| Formula | Case | Functional | Atomic spin population (Voronoi partitioning) [electrons] |
|---|---|---|---|
| Si | interstitial Ti, charge +1, spin 3/2, about Td symmetry, nucleus: Si with 4 Si at 2.33 to 2.36 Å, 4.8 Å from the atom with the most spin, mean of 4 alike | DD-PBE0 on HSE06 geometries | 0.013 |